Computed values

DFT-r2SCAN run on Ca₃Au₄Al₄ (No. 217) finished: volume = 22 Å3/atom
DFT-r2SCAN run on Ag₂Mg₂SeO₆ (No. 12) finished: volume = 13 Å3/atom
DFT-r2SCAN run on CePdAsO (P4/nmm) finished: volume = 18 Å3/atom
r²SCAN+U run on Rb₂AgCu₂F₇ (No. 139) finished: volume = 15 Å3/atom